Simulation summary

When an O vacancy near the amorphous Al₂O₃/β-Ga₂O₃(-201) interface (6.0 Å into the β-Ga2O3 from interface 1, at a site bonded to 4 Ga) is calculated with HSE06 hybrid DFT (remark: one site in one model; a metastable level; this method missed its lab check), the thermodynamic charge-state transition energy (+1/0) measured from the valence band top of amorphous Al₂O₃ is 2.15 eV and the (+1/0) charge transition level below the CBM of amorphous Al₂O₃ is 3.29 eV. When Si replacing Al near the interface of an amorphous Al₂O₃ layer on amorphous SiO₂ (4.9 Å into the amorphous Al2O3 from interface 2, at a site bonded to 5 O) is calculated with HISS (remark: one site in one model; a metastable level in HSE06; includes a wider rearrangement of the stack; not converged with the cell's size; the same calculation in HSE06 missed its lab check), the thermodynamic charge-state transition energy (0/-1) measured from the valence band top of amorphous Al₂O₃ is 5.20 eV.